Simulation summary

Calculations on tetragonal Mg₃CuO₄ (space group I4₁/acd, No. 142) with r²SCAN+U+rVV10 yield a density of 4.48 g/cm³ and an energy above competing phases of 22 meV/atom. Calculations on orthorhombic IrLa₂B₂ (space group Immm, No. 71) with DFT (PBEsol) yield a volume of 23.2 Å³/atom.